Simulation summary

crystal; case; method; remark; equilibrium charge state for E_F = E_VBM of a-Y2O3 [e]; stable defect charge for the Fermi level at the bottom of the conduction band of amorphous Y2O3 [e]
H_i point defect near the interface of a-Y2O3 on a-SiO2; z = 3.9 Å into a-SiO2 (z = 0 at interface 1), nearest bonded atoms 1 O at q = +1 and 1 Si at q = -1; r2SCAN; "one site in one model; shallow levels aren't counted; its depth differs with its charge"; 1; -1